At the derived from the RPA on formation and cohesion (on r2SCAN's orbitals) level, rock salt ScP (Fm$\bar{3}$m) shows a compound E$_{f}$ per P atom (RPA) of -3.25 eV.